formula	case	functional	remark	d_TS(Ge–O) of the bond formed in the reaction [Å]	d_TS(H–Hf) of the bond formed in the reaction [Å]	d_TS(Ge–H) of the bond cleaved in the reaction [Å]	minimum possible magnitude of the transition state's imaginary frequency [1/cm]
a-HfO2 with an OH site density of 6.7 sites/nm²	reaction Ge2H6 → GeH2(GeH3)* + H*, 1.19 nm² of surface per supercell	r²SCAN+rVV10	one patch of a glass that a learned potential made; other bonds change too	1.94	1.99	2.05	36